DFT results

Ba2MnNpS6 [C2/m, monoclinic], 237Np Mössbauer parameters; r2SCAN meta-GGA; Np isomer shift relative to NpAl2: -25 mm/s
Cs2HgNpCl6 [Pmmn, orthorhombic], 237Np Mössbauer parameters; r2SCAN+rVV10; Np isomer shift relative to NpAl2: -6 mm/s
Sr2PaNpS6 [P2_1/c, monoclinic], 237Np Mössbauer parameters; r2SCAN+rVV10; Np isomer shift relative to NpAl2: 19 mm/s
Cu2NpRuO8 [Cmmm, orthorhombic], 237Np Mössbauer parameters; r2SCAN meta-GGA; Np isomer shift relative to NpAl2: -57 mm/s
LiCuNp2O2Se2 [P-4m2], 237Np Mössbauer spectrum; r2SCAN meta-GGA; Np isomer shift relative to NpAl2: 24 mm/s
K2AcNpO6 [P2_1/c, monoclinic], 237Np Mössbauer parameters; r2SCAN meta-GGA; Np isomer shift relative to NpAl2: -83 mm/s; signed quadrupole coupling constant (QCC) of Np: 4.86 mm/s; main component V_zz of the EFG tensor at Np: 2.48 ×10²¹ V/m²; asymmetry parameter η of the Np EFG tensor: 0.90
Na2Y2NpSe6 [C2/m, monoclinic], 237Np Mössbauer parameters; r2SCAN+rVV10; Np isomer shift relative to NpAl2: -1 mm/s
Li2NpSnCl8 [P-1], 237Np Mössbauer spectrum; r2SCAN meta-GGA; Np isomer shift relative to NpAl2: -4 mm/s
K3NpCl7 [Cm], 237Np Mössbauer spectrum; r2SCAN meta-GGA; Np isomer shift relative to NpAl2: -2 mm/s
LiNpSn2Br8 [P2/m, monoclinic], 237Np Mössbauer parameters; r2SCAN meta-GGA; Np isomer shift relative to NpAl2: 30 mm/s
Ba2NpSe2S2 [I4/mmm, tetragonal], 237Np Mössbauer parameters; r2SCAN+rVV10; Np isomer shift relative to NpAl2: -7 mm/s
Li4Y3NpTe8 [R-3m], 237Np Mössbauer spectrum; r2SCAN+rVV10; Np isomer shift relative to NpAl2: 22 mm/s
Li2MgNpSe4 [P2/m, monoclinic], 237Np Mössbauer parameters; r2SCAN meta-GGA; Np isomer shift relative to NpAl2: -1 mm/s
GdNpO4 [P4/mmm], 237Np Mössbauer spectrum; r2SCAN meta-GGA; Np isomer shift relative to NpAl2: -29 mm/s
Tl4Y3NpS8 [R-3m], 237Np Mössbauer spectrum; r2SCAN+rVV10; Np isomer shift relative to NpAl2: 19 mm/s
Na3Mg2NpO6 [C2/m], 237Np Mössbauer spectrum; r2SCAN meta-GGA; Np isomer shift relative to NpAl2: -39 mm/s
KCdNpBr6 [P-31c, trigonal], 237Np Mössbauer parameters; r2SCAN meta-GGA; Np isomer shift relative to NpAl2: 29 mm/s
NpSe2I12 [R-3m, rhombohedral], 237Np Mössbauer parameters; r2SCAN+rVV10; Np isomer shift relative to NpAl2: 2 mm/s
Ba2LaNpS6 [P2_1/c, monoclinic], 237Np Mössbauer parameters; r2SCAN+rVV10; Np isomer shift relative to NpAl2: -22 mm/s
Li2AgNpS4 [P2/m, monoclinic], 237Np Mössbauer parameters; r2SCAN meta-GGA; Np isomer shift relative to NpAl2: -11 mm/s
TlPb2NpO8 [Cmmm, orthorhombic], 237Np Mössbauer parameters; r2SCAN meta-GGA; Np isomer shift relative to NpAl2: -59 mm/s
Cs3Sr2NpSe6 [C2/m, monoclinic], 237Np Mössbauer parameters; r2SCAN+rVV10; Np isomer shift relative to NpAl2: -13 mm/s
Cs3KNp2Te6 [C2/m, monoclinic], 237Np Mössbauer parameters; r2SCAN+rVV10; Np isomer shift relative to NpAl2: 5 mm/s
Rb2LaNpS4 [P2/m, monoclinic], 237Np Mössbauer parameters; r2SCAN+rVV10; Np isomer shift relative to NpAl2: 23 mm/s
K3Ac2NpTe6 [C2/m, monoclinic], 237Np Mössbauer parameters; r2SCAN+rVV10; Np isomer shift relative to NpAl2: 26 mm/s
NpP [Fm-3m, cubic], 237Np Mössbauer parameters; r2SCAN meta-GGA; Np isomer shift relative to NpAl2: 12 mm/s
NaIn2NpBr6 [R3, rhombohedral], 237Np Mössbauer parameters; r2SCAN meta-GGA; Np isomer shift relative to NpAl2: 29 mm/s
RbBaNpO4 [I4mm, tetragonal], 237Np Mössbauer parameters; r2SCAN meta-GGA; Np isomer shift relative to NpAl2: -36 mm/s
Fr2NaNpCl6 [Fm-3m], 237Np Mössbauer spectrum; r2SCAN meta-GGA; Np isomer shift relative to NpAl2: 29 mm/s
Na3Ce2NpTe6 [C2/m], 237Np Mössbauer spectrum; r2SCAN+rVV10; Np isomer shift relative to NpAl2: 24 mm/s
Rb3NaNp3S8 [R-3m, rhombohedral], 237Np Mössbauer parameters; r2SCAN+rVV10; Np isomer shift relative to NpAl2: -3 mm/s
Tl4Sc3NpSe8 [R-3m], 237Np Mössbauer spectrum; r2SCAN+rVV10; Np isomer shift relative to NpAl2: 18 mm/s